{"formula": "FeRh2In", "sg": "P4/mmm", "case": "at a pressure of 3 GPa", "xc": "r2SCAN", "lattice constant a [Å]": 3.073, "lattice constant c [Å]": 6.232, "density [g/cm³]": 10.62, "mean distance to the nearest neighbour [Å]": 2.637, "shortest distance from In to its first shell of neighbours [Å]": 2.755, "longest distance from In to its first shell of neighbours [Å]": 3.116}
{"formula": "MgNi2Al", "sg": "P4/mmm", "case": "+2.25% [110] uniaxial strain", "xc": "r2SCAN", "lattice constant a [Å]": 2.920, "lattice constant c [Å]": 6.031, "density [g/cm³]": 5.447, "mean distance to the nearest neighbour [Å]": 2.497, "shortest distance from Mg to its first shell of neighbours [Å]": 2.640, "longest distance from Mg to its first shell of neighbours [Å]": 3.016}